Calculated properties

compound; space group; case; method; remark; result; measured
In4NSb3; Cm; -; DFT (r2SCAN); -; mean atomic volume 29.2 Å³ per atom; -
Ni₂AuGa intermetallic; Fm3̄m; -; GAM; doubtful: the cell is unstable against strain in DFT; "Voigt–Reuss–Hill shear modulus 28.58 GPa; E_VRH 80.20 GPa; elastic modulus C11 140.3 GPa; elastic modulus C12 136.6 GPa; elastic modulus C44 86.70 GPa; Voigt-Reuss-Hill Poisson ratio ν_VRH 0.403"; -
Pb₂CoZnO₂Se₂; P3m1; -; SevenNet-0 (machine-learned potential); not the ground state; "elastic modulus C44 15.14 GPa; Voigt-Reuss-Hill Poisson ratio ν_VRH 0.364; speed of sound (longitudinal, polycrystalline) 3.007 km s⁻¹; aggregate shear-wave velocity VS 1.390 km s⁻¹; elastic Debye temperature θD 168.7 K"; -
Pd₂Pt₂Al intermetallic; C2/m; -; DFT (r2SCAN); -; elastic Debye temperature θD 251.2 K; -
1T-NbTe2; P-3m1; +2.25% uniaxial strain along [11-20]; HSE06+D3(BJ); -; calculated band gap 0.00 eV; unstrained NbTe2 (C2/m): band gap = 0 eV (a metal, no gap)
AgBrCl; P2₁/m; +1% uniaxial strain along [010]; r²SCAN+D4; -; DOS near EF (about ±0.2 eV) 0.727 states/eV per atom; -
Al₃NPAs; Imm2; -; PET-OMat-S (machine-learned potential); -; "Voigt–Reuss–Hill shear modulus 54.29 GPa; E_VRH 136.7 GPa; Voigt-Reuss-Hill Poisson ratio ν_VRH 0.259; empirical-model Hv 8.197 GPa; speed of sound (longitudinal, polycrystalline) 7.239 km s⁻¹; aggregate shear-wave velocity VS 4.128 km s⁻¹"; -
Ge3Sn6C; R3m; -; vdW-DF; doubtful: it includes the strain energy of another functional's geometry; E_form 0.38 eV per atom; -
SnCdZnO3; P-3m1; -; hybrid DFT (HSE06); -; E_form -0.92 eV per atom; -
AgFeSb; P4/nmm; -; DFT-PBEsol; -; net magnetization 0.77 μ_B/atom; -
Rb₂K₂OBr₂; I4/mmm; -; LC-ωPBE; -; calculated band gap 7.38 eV; -
IrCuAl2; P4/mmm; -; WC; -; "DOS near EF (about ±0.2 eV) 0.272 states/eV per atom; mean carrier speed at the Fermi energy 6.909 10⁵ m/s"; -
RbCdSbF₆; P312; -; SevenNet-0 (machine-learned potential); -; "elastic modulus C11 36.43 GPa; elastic modulus C12 36.33 GPa; elastic modulus C13 12.78 GPa; elastic modulus C33 18.95 GPa; elastic modulus C44 8.89 GPa"; -
potassium sodium sulfide (KNa₃S₂); P4̄m2; -; DFT (r2SCAN); -; mean atomic volume 25.8 Å³ per atom; -
monoclinic ZrO2; P21/c; -; DFT-PBEsol; doubtful: two programs disagree under PBEsol; largest normal-mode wavenumber at the simulation cell's Brillouin-zone center 736.4 cm⁻¹; -
zinc cadmium gallium oxide (ZnCdGa₄O₈); C2/m; -; DFT (r2SCAN); -; static k value 12.5; -